{"formula": "NaSbTeO6", "sg": "P-31c, no. 163", "xc": "Boltzmann equation in r2SCAN", "off-diagonal share of the lattice thermal conductivity at 300 K from r2SCAN Boltzmann transport [%]": 1.80, "ratio of maximum to minimum directional lattice thermal conductivity at 300 K from the Boltzmann transport equation with the r2SCAN functional": 10.15, "r2SCAN BTE phonon thermal conductivity κph in the direction of poorest heat conduction at 300 K [W/(m K)]": 1.78, "mean phonon Γ/ω (r2SCAN, 300 K) [%]": 1.3, "average lattice thermal conductivity at 300 K (r2SCAN) [W/(m K)]": 12.61}
{"formula": "La9In3C2", "sg": "P-3m1", "xc": "r2SCAN, with independent particles", "extinction coefficient k of the film at 193 nm": 1.90, "index of refraction of the film at 193 nm": 1.00, "thickness for OD 3 at 193 nm [nm]": 59}